Calculated properties

Compound & Symmetry & Case & Method & Electron effective mass [electron masses] \\
\hline
CsO & No. 71 & cell parameters taken from RbO & optB86b-vdW & 0.53 \\
HfSnTe4 & I-4 & +1.2% biaxial strain in the (001) plane & DFT (PBE) & 0.62 \\
Na$_2$LiS$_3$ & No. 38 & +2% biaxial strain parallel to (001) & RPBE & 0.37 \\
zinc-blende SnC & - & - & DFT-LDA & 0.08 \\
stannite Cu$_2$ZnSiSe$_4$ & - & - & PBEsol+U & 0.11 \\
InCr$_3$O$_4$Cl$_4$ & - & sheet, biaxial in-plane strain ε = +0.75% & DFT (PBEsol) & 0.84 \\
Na2Bi2S3Te & Cm & +1.6% uniaxial strain along [100] & DFT (PBE) & 0.22 \\
Pd$_3$Nb$_2$Se$_8$ & No. 55 & - & DFT (PBEsol) & 0.49 \\
CaAl$_2$HfO$_6$ & No. 155 & - & DFT (PBE) & 0.70 \\
InAl5P6 & Pmm2 & on the lattice of InAl5As6 & optB88-vdW & 0.28 \\
WMo3O12 & Pm & -2.4% uniaxial strain along [100] & DFT (PBEsol) & 0.58 \\
bayerite H$_3$AlO$_3$ & - & -3% biaxial strain parallel to (100) & PBE+D3(BJ) & 0.44 \\